PBEsol run on GeSi5 [P3m1, trigonal], +2.25% biaxial (0001) strain at constant perpendicular cell length finished: ΔE vs. the undeformed cell = 13.89 meV atom⁻¹, average in-plane stress (σxx + σyy)/2 (tensile > 0) = 4.647 GPa
MACE-MPA-0 (machine-learned potential) run on CdSn4S5 [I4/mmm], +1.5% biaxial strain in the (001) plane, other dimensions held finished: ΔE vs. the undeformed cell = 3.461 meV atom⁻¹, average in-plane stress (σxx + σyy)/2 (tensile > 0) = 1.379 GPa
PBE run on KLiTa2O6 [R3], -2.4% biaxial strain in the (0001) plane finished: ΔE vs. the undeformed cell = 7.888 meV atom⁻¹, average in-plane stress (σxx + σyy)/2 (tensile > 0) = -3.905 GPa
PBE run on CdZnO2 [Cm, monoclinic], -4.5% biaxial strain parallel to (001) finished: ΔE vs. the undeformed cell = 23.36 meV atom⁻¹, average in-plane stress (σxx + σyy)/2 (tensile > 0) = -5.736 GPa